Calculated properties

amorphous SiO<sub>2</sub> with 4.1 OH/nm², tricarbonyl(cycloheptatriene)molybdenum adsorbed on a full inhibitor layer of bis(dimethylamino)dimethylsilane (bound by SiMe2(NMe2)2 + H* → SiC4H12N* + C2H7N; 2.1 per nm²), A = 1.45 nm², P = 10 Pa
functional: transition-state theory on HSE06-D3(BJ)//r2SCAN+rVV10
remark: not checked against measurements; one patch of a glass that a learned potential made; the slab has a lower form; with estimated vibrations
log10 of the fractional coverage of physisorbed or chemisorbed intact molecules in equilibrium with the gas at 250 °C, not counting reactions: -6.4

the reactant complex of the gas-phase oxidative addition CuI + SiH2Cl2 → CuH(SiHCl2)I, singlet
functional: ωB97X-D3(BJ)
ΔS(298 K, 1 bar) relative to separated reactants: -136.2 J/(mol K)
r(Cu–Cl) for the extra bond linking the two reactants: 2.24 Å
MBO of the extra Cu–Cl bond between the two reactants: 0.48
Σq_Hirshfeld (atoms of reactant 1): -0.15 e

Al at the Σ27 (115)[1-10] symmetric tilt grain boundary in fcc Cu, one solute atom per 1.00 nm²
functional: r2SCAN
remark: this method missed its lab check
minimum segregation energy over all sites, relative to a substitutional site in bulk Cu (negative if bound): -0.12 eV

aminated monoclinic HfO<sub>2</sub>(001) slab with 3.8 NH<sub>2</sub> and 3.8 OH per nm², both in bridge sites, surface Hf atom (bonded to 6 O, and to O of the adsorbate; 1.6 Å below the adsorbate-free surface's top heavy atom) beside reacted acetylacetone (enol) (split into C5H7O2 (on Hf) and H (on N)), surface coverage 0.95 nm⁻²
functional: PBEsol ΔSCF on r2SCAN+rVV10 geometries
remark: its lab check passed, but had no case like this; the surface is metastable, as it has a lower form; other products may be lower; less sure for a transition metal in a compound
Hf 4f7/2 chemical shift referenced to the substrate's own Hf 4f7/2 line: 0.06 eV

gaseous ReBr5, name: rhenium pentabromide
functional: ωB97M-V without VV10//ωB97X-D3(BJ)
dipole moment: 0.00 D

2H-WSe2 in P63/mmc, Rh on W's site
functional: G0W0 from r2SCAN + r2SCAN+rVV10 relaxation energies
remark: less sure for a partly filled d or f shell; not converged with the cell's size; not checked against measurements
(+/0) charge transition level above the VBM: 0.49 eV
(0/-) charge transition level above the VBM: 0.82 eV

oxygen interstitial in a-InGaZnO<sub>4</sub>, averaged over sites
functional: HSE06
remark: a learned potential made the glass; not checked against measurements, and a related check on crystals missed; the RPA puts such levels lower in energy
(0/2-) charge transition level below the CBM: 1.01 eV

β-Si3N4(0001) with 6.0 OH and 6.0 NH per nm², band of the bend of NH bonded to two Si (mixed with the antisymmetric Si-N stretch of NH bonded to two Si; the higher in wavenumber of 2 such; 9 modes per cell), 1.5 nm² cell
functional: r2SCAN+rVV10
remark: such values missed their lab check in r2SCAN+rVV10
min. harmonic freq. in the band: 1186 cm^-1
harmonic wavenumber of the highest mode in the band: 1234 cm^-1
harmonic vibrational frequency for an electric field normal to the surface: 1234 cm^-1
harmonic wavenumber for an electric field parallel to the surface: 1188 cm^-1

interstitial H atom close to the interface between Al<sub>2</sub>O<sub>3</sub> and 4H-SiC(0001), 3.7 Å into the amorphous Al2O3 from interface 1, the Si face, (0001), of 4H-SiC against Al2O3, bonded to 1 O at charge +1, bonded to 2 Al at charge -1
functional: r2SCAN
remark: one site in one model; its depth differs with its charge; the same calculation in HSE06 missed its lab check
+1/-1 trap level above the valence band edge of 4H-SiC: 1.76 eV

tantalum carbide (TaC) in Fm-3m, Zn<sub>Ta</sub> center, Δμ<sub>i</sub> ≤ 0 and vacancy E<sub>f</sub> ≥ 0 as the only bounds on the rich limits, no limits from other compounds
functional: r2SCAN
remark: not checked against measurements
solution energy of Zn under Ta-rich conditions, relative to bulk Zn: 2.58 eV
solution energy of Zn under C-rich conditions, relative to bulk Zn: 1.95 eV

free-standing (0001) film of 8 cation layers cut from layered hexagonal (P63/mmc) AlN, Miller indices referred to a 3.3 × 3.3 × 4.1 Å cell, clean surface
functional: one-shot HSE06 on r2SCAN+rVV10 orbitals and geometries
remark: not checked against measurements; the k-mesh can miss a band edge
electron affinity from the bulk CBM, averaged over both surfaces: 0.84 eV

amorphous In-Ga-Zn oxide (In:Ga:Zn = 2:1:1), O atom (neighbours Ga at 1.85 Å (which has 3 O), Ga at 1.87 Å (4 O), In at 2.45 Å (5 O); 2.32 Å from the defect) at an O vacancy holding one H (charge 0; as H on metal; the missing O was bonded to 3 In and 1 Ga; nearest metals In at 1.8 Å, In at 2.4 Å, Ga at 2.5 Å, In at 3.5 Å and In at 3.6 Å)
functional: r2SCAN
remark: a learned potential made the glass; this form is never the stable one in HSE06
s-orbital spin population in the atom's PAW sphere: 0.004 electrons
on-site p spin magnetisation within the PAW radius: 0.076 electrons